Computed values

| Compound | Method | Barrier height for holes going from Bi2Se3 to Bi2S3 [eV] | Barrier height for electrons going from Bi2S3 to Bi2Se3 [eV] |
|---|---|---|---|
| Bi2Se3 (0001) [R-3m]/Bi2S3 (100) [Pnma] heterostructure | r2SCAN+rVV10 with HSE06 band edges | 0.269 | -1.14 |